DFT results

## AuSnSb [P213]
HSE06 results
softest optical mode frequency at q = 0 (negative if unstable): 48.86 cm⁻¹

## W5GeSi4 [P4/mmm]
PET-MAD-S 1.6 (machine-learned potential) results
softest optical mode frequency at q = 0 (negative if unstable): 64.13 cm⁻¹

## InGa2P3 (indium gallium phosphide) [Cmc21], (100)-plane biaxial strain: +2.4%, cell clamped out of plane
r²SCAN results
average nearest-neighbour interatomic distance: 2.429 Å
minimum first-shell distance around P: 2.397 Å
longest P bond length in the first coordination shell: 2.602 Å

## intermetallic Y2PdAg [P4/mmm], under biaxial strain of -1% in the (110) plane
optPBE-vdW results
volume per atom: 22.7 Å³/atom

## SrRuSi3 (strontium ruthenium silicide) [I4mm]
LAK results
density of states N(E) averaged over approximately EF ± 0.2 eV: 0.411 states/eV per atom

## Zn2SeTe [R3m], +1% biaxial strain in the (0001) plane
HSE06 results
computed Eg (direct): 1.528 eV
experiment: unstrained ZnSe0.5Te0.5 (alloy, F-43m): band gap = 2.12 eV

## BaLa2O4 (barium lanthanum oxide) [Fd-3m]
r²SCAN results
remark: without LO-TO splitting
highest Γ-point phonon frequency: 488 cm⁻¹

## full-Heusler AlCo2Cr, under biaxial strain of +1% in the (001) plane
HSE06 results
volume per atom: 11.6 Å³/atom

## intermetallic CoAl3 [P63/mmc]
HSE06 results
remark: without LO-TO splitting
highest Γ-point phonon frequency: 409 cm⁻¹

## intermetallic SrAu2Zn [R-3m]
PBEsol results
volume per atom: 22.8 Å³/atom

## intermetallic BaNiSn3 [I4mm]
SG4 results
volume per atom: 24.7 Å³/atom

## Sr3Ra3Se2O4 [P-1]
mBEEF results
remark: doubtful
harmonic average of the effective mass of holes over crystal directions: 1.202 m_0

## CaSnTe2 [R-3m]
PBEsol results
electron effective mass m*: 0.18 m_0

## La2Ni2SiP [P-6m2]
HSE06 results
computed bandgap: 0.00 eV

## AuAgK2Cs2Sb2 [P-1]
rev-vdW-DF2 results
volume per atom: 37.6 Å³/atom

## GeSnSSe [Cm]
SevenNet-0 (machine-learned potential) results
remark: doubtful: it relaxed to a cell whose proportions differ from the given one's by over 8%
volume per atom: 26.0 Å³/atom